First-principles data

Compound  Symmetry  Method  Result
BaCaTaN3  C2/c  HSE06  calculated minimum vertical gap between the valence and conduction bands 3.08 eV
monoclinic NaZnAlS3 (sodium zinc aluminum sulfide)  Cc  TASK  calculated direct–fundamental bandgap difference (TASK) 0.00 eV